{"compound": "FeAlO3", "space_group": "C2/m, No. 12", "method": "LDA+U", "spin-spiral wave vector magnitude q from the generalized Bloch theorem [° per nm]": 327}
{"compound": "Fe6TeO12", "space_group": "R-3", "method": "LDA+U", "spin-spiral wave vector magnitude q from the generalized Bloch theorem [° per nm]": 296}